Simulation summary

Ca2Bi [No. 139]; r2SCAN+rVV10; theoretical bandgap: 0.13 eV
AgInSeS [No. 24]; DFT-HSE06; cell volume per atom: 26.4 Å3/atom
La3Cu2 [No. 148]; DFT-r2SCAN (remark: the magnetic order is undecided); magnetic moment per atom: 0.13 Bohr magnetons per atom
MAX-phase Hf2AlC; DFT-r2SCAN; minimum over directions of the r2SCAN phonon-limited resistivity ρ at 300 K: 11.85 uOhm cm
YTa7O19 [P-6c2]; a fit to the RPA's screening (on r2SCAN's bands); range-separation parameter of the model dielectric function: 1.35 Å⁻¹
Sc3Zr2Sb3 [No. 193]; the Boltzmann equation for a metal (r2SCAN, scaled by Ziman's formula, with PBEsol's spin-orbit correction); phonon-limited resistivity at 77 K from the Ziman formula (r2SCAN, including any spin-orbit correction): 4.57 uOhm cm
ZnBeO2 [No. 122]; a fit to the RPA's screening (on r2SCAN's bands); range-separation parameter of the model dielectric function: 1.49 Å⁻¹
μ-Nb6Co7 [No. 166]; r2SCAN, with independent particles; extinction coefficient κ of the film at a wavelength of 193 nm: 2.55; optical constant n of the film at a wavelength of 193 nm: 1.16
MnCu4Sn [No. 216]; DFT-r2SCAN; cell volume per atom: 13.8 Å3/atom
ordered Hg0.2Cd0.8S [No. 160]; DFT-r2SCAN; magnetic moment per atom: 0.00 Bohr magnetons per atom
LiCd7 [No. 225]; phonons alone in r2SCAN, at 300 K; r2SCAN electron mean free path at 300 K, including any spin-orbit correction: 10.3 nm; intrinsic (phonon-limited) resistivity ρe-ph at T = 300 K (r²SCAN plus SOC correction, if any): 10.51 uOhm cm
GdTe3 [No. 63]; r2SCAN+rVV10; magnetic moment per atom: 0.00 Bohr magnetons per atom